First-principles data

HSE06 on r2SCAN+rVV10 geometries run on tetragonal (P42/nmc) phase of ZrO2 doped with Ag on 6.25% of cation sites, with 4.69% of the O sites vacant for charge compensation, cell and ions relaxed to zero stress, single Zr30Ag2O61 SQS cell (remark: the same calculation in r2SCAN+rVV10 missed its lab check) finished: E − E_mono = 32.7 meV per formula unit
PBEsol on HSE06 geometries run on 3C-SiC, Mn at the Si position, 3C polytype, charge -1, spin 2, about Cs symmetry, nucleus: Mn with 4 C at 2.01 to 2.02 Å, part of the defect and with the most spin (remark: transition-metal guests' couplings missed their lab check; the orbital term is left out, and may be large) finished: ⁵⁵Mn isotropic hyperfine coupling constant = -52.7 MHz, axial hyperfine constant b(⁵⁵Mn) (A∥ = A_iso + 2b) = 2.14 MHz
ωB97M-V/SMD//B3LYP-D4 with no outer waters run on aqueous conversion of [Mg(NO3)(OH)(H2O)4] (octahedral, singlet, ligand bound by 1 O) to [Mg(NO3)(OH)(H2O)3] (octahedral, singlet, ligand bound by 2 O), balanced by liquid water; ligand, in any protonation state: nitrate (remark: not checked against measurements) finished: Gibbs energy change under standard-state conditions at 25 °C = -3.7 kJ mol⁻¹
r2SCAN+rVV10 run on fluorinated α-Al2O3(0001), with 15.3 bridging F per nm², band of the Al-F stretch of F bonded to two Al (mixed with the symmetric Al-F stretch of F bonded to two Al; motion of the slab's own bonds; 20 modes per cell), cell area 1.4 nm² (remark: such values missed their lab check in r2SCAN+rVV10) finished: lowest harmonic normal-mode frequency within the band = 641 cm-1, ω_harm (highest mode of the band) = 710 cm-1
HSE06-D3(BJ)//r2SCAN+rVV10 with a ωB97M-V cluster correction run on Si(100)-(2×1), with one Br on each dimer atom, etch step (*Si)2SiBr2 + Br2(g) → (*Si)SiBr3 + *SiBr (Br2 breaking the Si-Si back bond; once the site has reacted with 1 Br2), 1.18 nm² cell (remark: not checked against measurements; a ligand bridges two atoms, which the equation doesn't show; includes the strain of a crowded layer; one ligand starts as a bridge to another atom; other bonds change too) finished: energy of reaction, separated reactants to product = -1.56 eV
TASK run on O dangling bond (backed by one Si) with added F near the interface of SiO2 on Si0.75Ge0.25(001) strained to Si, within non-crystalline SiO2, 5.4 Å from interface no. 1 (remark: one site in one model; shallow levels aren't counted; a lower structure may be missing; the passivant doesn't stay bonded at the defect; the defect moves or rebonds away from this site) finished: thermodynamically stable charge state for all Fermi levels in the Si0.75Ge0.25 gap = -1 e
RPBE at r2SCAN's lattice run on wurtzite GaN in P6_3mc, S at the N position next to Mn at the Ga position, Cs-symmetric defect, net charge 0 finished: interatomic distance d_S–Ga from the defect S, averaged over 3 adjacent Ga atoms = 2.238 Å
HISS run on interstitial O near the interface of SiO2 on the polar faces of 4H-SiC, 0.3 Å into the 4H-SiC from interface 1, the Si face, (0001), of 4H-SiC against SiO2, bonded to 1 C + 1 Si at charge 0, bonded to 2 Si at charge -2 (remark: one site in one model; the defect moves or rebonds away from this site; its depth differs with its charge; the same calculation in HSE06 missed its lab check) finished: E(0/-2) − EV in terms of the 4H-SiC valence band edge = 2.87 eV